We ran r²SCAN with HSE06 band edges on the Si(001)/TiSi interface, with Sn segregation (remark: this method failed its lab check) and found that its Schottky barrier Φ_n is 0.46 eV and its Schottky barrier Φ_p is 0.66 eV.
When crystalline Nb3Ti on amorphous ZrO2 with 7 O/nm² between them is calculated with r2SCAN meta-GGA (remark: a learned potential made the glass; this method failed its lab check), the effective work function is 3.688 eV.